Simulation summary

We ran DFT-r2SCAN on ZnMoN2 [R3m] and found that its ρ_calc is 7.48 g/cm3 and its atomization energy per atom is 4.60 eV atom⁻¹. We ran DFT-r2SCAN on BaNi2Al [P2/m] and found that its formation enthalpy is -0.33 eV atom⁻¹. We ran DFT-r2SCAN on YSc2Ge [Pnma] and found that its cell volume per atom is 24.1 A^3/atom. We ran a test of r²SCAN+U's magnetic order (no splitting calculated) on FeTi2O6 [P42/mnm] (remark: not an altermagnet) and found that its mean AM spin splitting at the HSE06 level is 0.000 eV.